According to r²SCAN+rVV10, wurtzite Al0.75Sc0.25N co-doped with Mg (4.17% of cation sites) and Hf (4.17% of cation sites) (0 GPa, one Al32Sc12Hf2Mg2N48 quasirandom supercell, lowest of the unconstrained ferroelectric switching paths found, 48 formula units) (remark: not checked against measurements) has a ferroelectric switching barrier of 69.6 meV per formula unit. According to RPBE on r²SCAN geometries, Zr diffusing by the vacancy mechanism in cubic IrAl (Pm-3m, cubic) (substitutional on the Al site, paired with V_Al) (remark: the same calculation in r2SCAN missed its lab check) has a diffusion activation energy at constant vacancy concentration of 2.76 eV. According to G0W0@ωB97X-D3(BJ)//ωB97X-D3(BJ), gaseous GaFI2 (name: fluorodiiodogallium) (remark: not checked against measurements) has a binding energy of occupied level 2, counted from the highest, with levels of like energy grouped of 10.7 eV, a binding energy of occupied level 3, counted from the highest, with levels of like energy grouped of 10.9 eV, a binding energy of occupied level 4, counted from the highest, with levels of like energy grouped of 11.6 eV, a binding energy of occupied level 5, counted from the highest, with levels of like energy grouped of 13.5 eV, a binding energy of occupied level 6, counted from the highest, with levels of like energy grouped of 14.5 eV and a binding energy of occupied level 7, counted from the highest, with levels of like energy grouped of 16.3 eV. According to HSE06, Er on Al's site in luzonite Ga3AlAs4 (P-43m) (an ordered alloy) has a minimum Er–As interatomic distance in charge state 0 of 2.71 Å and an Er dopant offset from the lattice site at q = 0 of 0.03 Å. At the r²SCAN on r²SCAN+rVV10 geometries level, intact adsorbed Hf(NEtMe)4 on uncovered (111) face of In2O3 in its bixbyite form (0.56 nm⁻² coverage) shows a ΔVL on adsorption with respect to the adsorbate-free substrate of -0.74 eV. According to ωB97M-V/SMD//B3LYP-D4, the first transition state for Zr-O bond cleavage by F⁻ in the ZrO2 cluster model Zr(OH)F2-OZr(OH)3 in water (3 further explicit waters, etchant at 1 mol/L, a path on which the metal first binds the new group; at this point: Zr-F forms and H transfer) has a bond order (Wiberg) of the Zr–O linkage to the departing fragment of 0.84, a net atomic charge of the zirconium centre from intrinsic atomic orbitals of 1.80 e, an IAO partial charge of the leaving oxygen atom of -0.84 e and a Zr-F WBO (bond being formed) of 0.04. At the HSE06 level, the Sc-vacancy pair (Sc_{Ga}–V_{N}) in alpha-GaN (charge +2, spin 1/2, about Cs symmetry, nucleus: Ga with 4 N at 1.92 to 2.00 Å, 6.04 Å from the atom with the most spin, mean of 2 alike) (remark: rough, as it's sensitive to the k-mesh; the isotropic part lacks core polarization) shows a gallium-69 contact hyperfine constant of 13.2 MHz and a b(⁶⁹Ga) (axial hf term, A∥ = a + 2b) of 1.41 MHz. At the TASK level, a Si dangling bond (backed by three Si) with N in place of the Si near the interface of SiO2 on Si0.75Ge0.25(001) strained to Si (0.8 Å from interface 2 on the Si0.75Ge0.25 side) (remark: one site in one model; one charge is only metastable; the same calculation in HSE06 missed its lab check) shows a defect transition level (0/-1) above EV of Si0.75Ge0.25 of 0.99 eV and a defect transition level (-1/-2) above EV of Si0.75Ge0.25 of 1.22 eV. According to transition-state theory on HSE06//r²SCAN+rVV10 with r²SCAN+rVV10's prefactor, a single Cr adatom on Si(111), with one F on each top Si atom (remark: the same calculation in r2SCAN+rVV10 missed its lab check on barriers; the program warned about an electronic state; an idealized termination) has a hop frequency per pathway in the easiest direction at 25 °C of 5.1e+10 s⁻¹ and a hop frequency per pathway in the easiest direction at 100 °C of 1.2e+11 s⁻¹. At the r²SCAN level, Ti diffusing by the vacancy mechanism in tetragonal NbAl3 (I4/mmm, tetragonal) (substitutional on the Al site, paired with V_Al) shows a Bader charge of Ti in the lowest-energy configuration of 0.96 e, a m_Ti, lowest-energy state of 0 μB, a relaxation volume Ω_rel of the lowest-energy state of 0.6 Å3, a minimum Ti-Nb distance in the ground state of 2.73 Å and a minimum Ti-Al distance in the ground state of 2.82 Å. According to B3LYP-D4/C-PCM, the intermediate in the aqueous oxidation of the Si-P bond of SiH2(OH)-PH2 (a cluster model of phosphorus-doped silicon) by H2O2 with F⁻ (3 further explicit waters, etchant at 1 mol/L, its parts already together, multistep oxidation; at this point: adduct) has an interatomic distance r(Si-P) for the bond to the departing group of 2.288 Å. According to r²SCAN+rVV10, the band of the symmetric W-F stretch of F bonded to Mo and W (one mode per cell) at the reacting site after the step WF5* → WF4* + F* (earlier: WF6 dissociates at its bond to F) on bare Mo(110) (1.1 nm² cell) (remark: other bonds also changed, which the equation doesn't show; the product may have lower forms) has an avg. bond length (stretching bonds) of 1.964 Å and a longitudinal interatomic force constant (Cartesian IFC) of the bond of 14.0 eV/Å². At the transition-state theory on RPBE with PBEsol's prefactor level, an isolated Mg adatom at the A step of stepped Rh(111) (square microfacet) (remark: the same calculation in r2SCAN+rVV10 missed its lab check on barriers) shows a terrace site-to-site jump frequency per path at 25 °C of 1.2e+11 s⁻¹. According to HSE06 on r²SCAN geometries, an O atom (bonded to 2 In and 2 Zn; 3.38 Å from the defect) at an O vacancy (charge +2; the missing O was bonded to 1 In, 1 Ga and 1 Zn; nearest metals Ga at 1.8 Å, Zn at 2.1 Å, In at 2.4 Å, Zn at 3.3 Å and In at 3.4 Å) in amorphous mixed oxide of indium, gallium and zinc in the atomic proportions 5:1:3 (remark: such values missed their lab check; a learned potential made the glass) has a C_Q(¹⁷O) of 2.56 MHz. At the PBEsol ΔSCF on r²SCAN+rVV10 geometries level, a surface Ti atom (bonded to 6 Si, and to O of the adsorbate; 0.1 Å below the adsorbate-free surface's top heavy atom) beside reacted Mo(CO)6 (split into C6MoO5 (on Si and Ti) and O (on Si and Ti)) on bare C54-TiSi2(001) (coverage 0.64 per nm²) (remark: its lab check passed, but had no case like this; the thin slab distorts; the surface is metastable, as it has a lower form; its calibration, in a metal, may not carry over; other products may be lower) shows an EB(Ti 2p3/2) (EF = 0, calibrated to one experimental line) of 453.78 eV. According to LC-ωPBE-D3(BJ)/SMD//B3LYP-D4 with no outer waters, the aqueous conversion of [Hf(C9H6NO)(OH)(H2O)5]²⁺ (dodecahedral, singlet, ligand bound by 1 phenolic O and 1 ring N) to [Hf(C9H7NO)(OH)2(H2O)3]²⁺ (octahedral, singlet, ligand bound by 1 phenolic O, protonated at ring N) (balanced by liquid water; ligand, in any protonation state: 8-hydroxyquinolinate) (remark: not checked against measurements) has a standard Gibbs energy change (ΔG°, 25 °C) of -11.2 kJ mol⁻¹. According to rev-vdW-DF2, 7-ML WSe2 with AbA/BcB/CaC/AbA/BcB/CaC/AbA interlayer registry (stacking written from the bottom layer up, anion sites capitalized) (remark: not checked against measurements; sensitive to the choice of valence shells) has a per-interface interlayer cohesive energy of 22.51 meV Å⁻². According to r²SCAN on r²SCAN+rVV10 geometries, a Cl atom (bonded to Mo; Cl-Mo 2.29 Å) of intact adsorbed MoCl5 on p(2×2)-O/Ir(111) (0.25 ML, fcc hollow) (0.98 nm⁻² coverage) (remark: may be in another magnetic state; at best metastable, as a reacted form is lower; a bond of the surface opens) has a Cl Bader charge (ground state) of -0.45 e, a Bader charge on Cl in the core-hole state, including the charge of the hole of 0.06 e and an increase in the adsorbate's Bader electron population with the core hole (an overestimate of the charge transfer) of 0.93. At the PBEsol on HSE06 geometries level, the F-Si pair (F_{O}–Si_{Hf}) in ordered Hf0.5Zr0.5O2 (Pc, monoclinic) (polar orthorhombic phase, Hf and Zr in alternate (001) planes, charge 0, spin 1/2, on the O site with 2 Hf and 1 Zr at a mean 2.11 Å, about C1 symmetry, nucleus: Zr with 7 O at 2.10 to 2.29 Å, 3.3 Å from the atom with the most spin) (remark: this charge is never the stable one; the isotropic part lacks core polarization) shows a ⁹¹Zr anisotropic hyperfine coupling constant b (A∥ = a + 2b) of -1.02 MHz. According to a collision-limit estimate on ωB97M-V//PBE0-D3(BJ), the gas-phase reaction MgCp(SiMe3) → MgCp + SiMe3 (remark: not checked against measurements) has an upper bound on log10(k∞/s⁻¹) at 400 °C of -1.8. According to PBEsol, Zn diffusion along the Σ13 (320)[001] symmetric tilt grain boundary in fcc Cu (remark: the same calculation in r2SCAN missed its lab check) has a solute segregation energy from the preferred site in bulk copper (negative for binding) of -0.19 eV. At the r²SCAN+rVV10 on r²SCAN geometries level, Pt interstitial in a-Al2O3 (EF halfway between the valence and conduction band edges) (remark: not checked against measurements; a learned potential made the glass) shows a thermodynamically stable charge state of 0.00 e. According to LAK with a full core hole on r²SCAN geometries, an O atom (neighbours Zn at 2.02 Å (which has 4 O), In at 2.09 Å (6 O), In at 2.21 Å (6 O), In at 2.29 Å (6 O)) in non-crystalline In-Zn oxide of metal composition In:Zn = 5:1 (pristine, quenched model 6, 1 eV broadening, energies calibrated against the measured ZnO peak) (remark: such values missed their lab check; a learned potential made the glass) has a rising-edge energy at 0.25 Mb in the O K-edge absorption spectrum of 531.80 eV, a spectral centroid Ec of the oxygen K-edge absorption in the range 528 to 548 eV of 538.18 eV, an E_peak (O K-edge XAS, peak 1 of 2) of 533.9 eV and a hν at the 2nd of 2 O K-edge absorption maxima of 538.0 eV. According to PBE0-D3(BJ)/SMD//B3LYP-D4, the aqueous oxidation of the Si-Si bond of SiH-Si at a corner of a ten-atom cage cut from silicon and capped with H, as on a (111) face (a cluster model of silicon) by H2SO5 (3 extra waters included explicitly, relative to the preassociated etchant at 1 M, single-step oxidation path) (remark: this method missed its lab check) has an overall free-energy barrier ΔG‡ (25 °C, largest climb from the reactants or any earlier minimum) of 124.9 kJ mol⁻¹ and a log10 of the Eyring rate constant per bond (s⁻¹) at 25 °C and 1 M preassociated etchant of -9.1. At the rev-vdW-DF2 level, CH2 adsorbed on Al/Rh-terminated RhAl(110) precovered with 5.9 Al(CH3) per nm² (1.01 nm² cell) (remark: this method missed its lab check on clean surfaces) shows a ΔEf [CH4(g)/H2(g) reference] of 1.98 eV and an adsorption energy relative to that on the clean surface (positive = destabilized) of 0.69 eV. At the harmonic transition-state theory on optB88-vdW//rev-vdW-DF2 level, the reaction Ta(Cp)* → Ta* + (Cp)* on Si-terminated TaSi2(10-12) precovered with 15.7 Si per nm² (in-plane cell area 1.53 nm²) (remark: the same calculation in rev-vdW-DF2 missed its lab check on clean surfaces' barriers; the surface itself rearranges; the layer has a lower arrangement that the search missed; the layer is metastable; DFT didn't follow the whole path) shows a decadic logarithm of the forward rate coefficient in s⁻¹ at 200 °C of -19.5, a decadic logarithm of the forward rate coefficient in s⁻¹ at 300 °C of -13.8 and a decadic logarithm of the forward rate coefficient in s⁻¹ at 400 °C of -9.7. At the TASK level, extra F atom at an interstitial site near the amorphous HfO2/amorphous InGaZn4O7 interface (amorphous InGaZn4O7 layer, 0.4 Å away from interface 2, bonded to 2 hafnium atom(s) when the charge is +1 and 1 when it is -1) (remark: one site in one model; the glass itself may hold the carrier; includes a wider rearrangement of the stack; involves a charge at which the stack's own anions bond to each other; the defect moves or rebonds away from this site; its depth differs with its charge; the same calculation in HSE06 missed its lab check) shows a thermodynamic charge-state transition energy (+1/-1) measured from the valence band top of amorphous InGaZn4O7 of 0.76 eV. At the r²SCAN+rVV10 level, a freestanding ZrO2 membrane with (100) faces and 6 cation layers, derived from the antipolar orthorhombic Pbca polymorph (indexing cell 10.1 Å × 5.3 Å × 5.1 Å, HCl uptake of 2 per 27 Å² per side) (remark: not checked against measurements; the bare film is only metastable) shows a [E(slab + n HCl) − E(bare slab) − n E(HCl)]/n of -2.007 eV. According to ωB97M-V//ωB97X-D3(BJ), the gas-phase dissociation BH(tBu)2⁻ → B(tBu)2 + H⁻ (remark: not checked against measurements; more diffuse functions might bind the anion more; the ion is at best metastable) has a 0 K dissociation energy of 3.35 eV. At the RPBE//rev-vdW-DF2 level, the reaction Ni(CH3CH(CH3)NCHCHNC(CH3)CH3)* → Ni* + CH3CH(CH3)NCHCHNC(CH3)CH3* on Ni(111) (remark: DFT didn't follow the whole path) shows an activation energy (Ea) relative to the adsorbed reactant state of 1.11 eV. At the PBE0-D3(BJ)/SMD//B3LYP-D4 level, the aqueous cleavage of the Si-N bond of Si(NH2)(OH)2-N(SiH3)2 (a cluster model of silicon nitride) by F⁻ with NH4⁺ (3 further explicit waters, etchant at 1 mol/L, its parts already together, associative path) (remark: this method missed its lab check) shows a Gibbs free energy of the reactant complex relative to the separated reactants at 25 °C of 12.3 kJ mol⁻¹, a G_rel of the Si–F bond-forming, H-transfer transition state TS1 (25 °C, zero at separated reactants) of 47.3 kJ mol⁻¹, a Gibbs free energy of the first intermediate (adduct) relative to the separated reactants at 25 °C of 3.1 kJ mol⁻¹, a ΔG(TS2, Si–O formation + H transfer) vs. separated reactants at 25 °C of 47.4 kJ mol⁻¹, a second-intermediate free energy referenced to the free reactants (adduct, 25 °C) of 21.1 kJ mol⁻¹ and a relative Gibbs energy of the third transition state (hydrogen transfer, 25 °C, separated reactants = 0) of 37.0 kJ mol⁻¹. At the r²SCAN+rVV10 level, ZrO2:Gd (Pca2₁, 12.5% cation-site substitution, 3.12% of O sites vacant for charge balance) (coherent with the (111) plane of the polar phase at 0% biaxial strain, in its own most stable orientation, one SQS supercell (Zr28Gd4O62)) shows a mean net Bader charge of Gd of 2.21 e, a mean net Bader charge of Zr of 2.68 e and a mean net Bader charge of O of -1.35 e.